Calculations on ordered W0.5Mo0.5O3 (space group #146) with r²SCAN, of the electrons alone, at long wavelengths yield an optical anisotropy Δn of 0.153 and a refractive index of 2.356.
With r²SCAN, of the electrons alone, at long wavelengths, we obtain for RbGeICl2 (space group #8) an optical anisotropy Δn of 0.917 and a refractive index of 2.254.
Calculations on ordered Li2Ge2Te1.5Se1.5 (space group #8) with r²SCAN, of the electrons alone, at long wavelengths yield an optical anisotropy Δn of 1.639 and a refractive index of 4.012.
With r²SCAN, of the electrons alone, at long wavelengths, we obtain for Bi2SnSe4 (space group #12) an optical anisotropy Δn of 0.597 and a refractive index of 4.405.
With r²SCAN, of the electrons alone, at long wavelengths, we obtain for Pb3Sb2Te2S4 (space group #166) an optical anisotropy Δn of 0.522 and a refractive index of 4.221.
Calculations on Ti2O3(C2O4) (space group C2/m) with r²SCAN, of the electrons alone yield an optical anisotropy Δn of 0.257 and a refractive index of 2.074.
With r²SCAN, of the electrons alone, at long wavelengths, we obtain for LiTl2YF6 (space group #225) an optical anisotropy Δn of 0.000 and a refractive index of 1.750.
With r²SCAN, of the electrons alone, at long wavelengths, we obtain for ordered Na0.25Li0.75I (space group #29) an optical anisotropy Δn of 0.017 and a refractive index of 1.716.